Computed values

Compound & Symmetry & System & Method & Remark & Result \\
\hline
Sr2Ti3O8 & C2/m & Hg on Ti's site & the study of a defect (r²SCAN, against HSE06's band edges, with one trapped carrier's self-interaction removed) & - & defect formation energy E$_{f}$ (E$_{F}$ at midgap, most favorable chemical potentials) 2.06 eV \\
orthorhombic CuCdGaS$_{3}$ & #20 & (130) slab & HSE06, as a correction to r²SCAN+rVV10 & - & HSE06 E$_{vac}$ − E$_{VBM}$ at the most stable surface 5.97 eV; HSE06 electron affinity 3.93 eV \\
monoclinic CaGa$_{4}$O$_{7}$ & #15 & - & r²SCAN & - & r2SCAN high-frequency relative permittivity 3.15 \\
orthorhombic Pd$_{4}$GaGe & #62 & - & r²SCAN & - & magnetization M 0.00 μ_B/atom \\
stannite-type Ag$_{2}$ZnSnS$_{4}$ & - & - & r²SCAN & - & calculated bandgap 0.66 eV \\
PrRuSnH2 & P63/mmc & - & HSE06 & 4f levels left out & calculated bandgap 0.00 eV \\
triclinic Cs$_{8}$Cu$_{16}$V$_{7}$MoSe$_{32}$ & #1 & - & r²SCAN+rVV10 & - & K$_{0}$ 23 GPa \\
tetragonal CrNi$_{4}$ & #87 & - & r²SCAN & - & heat of formation 0.04 eV atom⁻¹ \\